Crystal	Space group	Case	Functional	Remark	Result	lab value
Mg₃Zn₂O₅	R-3m	-3% strain applied along the [1-100] axis	PBEsol	-	strain energy 7.286 meV/atom; σ (uniaxial, tension positive) -8.277 GPa	-
anti-CdI2-type tungsten hemicarbide	-	-	PBEsol	-	average volume per atom 12.3 Å^3/atom	-
CdHfBr₆	R3	-	r2SCAN+rVV10	doubtful: it includes the strain energy of another functional's geometry	formation energy per atom -1.61 eV/atom	-
tetragonal hafnium dioxide	-	under biaxial strain of +2% in the (001) plane	PBE	-	ε_∞ (isotropic average) 5.056; static refractive index n(0) averaged over directions 2.248; linear birefringence (e-ray index minus o-ray index) -0.164	unstrained HfO2 (phase not stated): electronic permittivity 4 (from refractive index squared), refractive index 1.95 (infrared)
TaNbS₂Se₂	-	2D sheet	PBE	-	formation energy per atom -0.95 eV/atom	-
MoSSe	P-6m2	+1% biaxial strain in the (0001) plane	LDA	-	average volume per atom 18.4 Å^3/atom	-
HfSn₃S₈	R-3m	-	r2SCAN	-	theoretical band gap E_g 1.01 eV	-
Co4Hf4Si7	I4/mmm	-	PBE	-	formation energy per atom -0.79 eV/atom	-
InAlPAs	R3m	-	PBEsol	-	a-axis length 4.074 angstrom; lattice parameter c 20.09 angstrom; density 4.271 g cm⁻³; mean NN distance 2.472 angstrom	-
CsCl-type tin antimonide	Pm-3m	-	vdW-DF-cx	doubtful	Fermi-surface average of v_F 11.96 10⁵ m/s	-
CaCl2	-	sheet, +1.5% uniaxial strain in its plane, at right angles to a shortest lattice vector	r2SCAN+D3(BJ)	-	theoretical band gap E_g 6.42 eV	-
lead zirconium oxide	P4mm	-	PBEsol	-	density 7.977 g cm⁻³; mean NN distance 2.134 angstrom; a-axis length 4.117 angstrom; lattice parameter c 4.254 angstrom; mean distance between the zirconium site and the 5 closest atoms 2.063 angstrom	PbZrO3 (Pbam): density 8.3 g/cm³